Simulation summary

compound  space group  system  theory  result  experiment
Cs2AgVS4  Fddd  on the r2SCAN+rVV10 structure  CAM-B3LYP  calculated minimum direct band gap 5.43 eV  -
full-Heusler Pd₂HfGa  -  -  B3LYP  mean atomic volume 17 Å³ per atom  -
PtHg  P4/mmm  -  revPBE+D3  vL 3.52 km/s; transverse speed of sound 1.56 km/s; T_Debye 202 K  PtHg (tetragonal, P4/mmm): Debye temperature 206 K (199Hg Mössbauer recoil-free fraction)
scheelite-type CaWO₄  -  -  r2SCANh  calculated bandgap energy 5.5 eV  -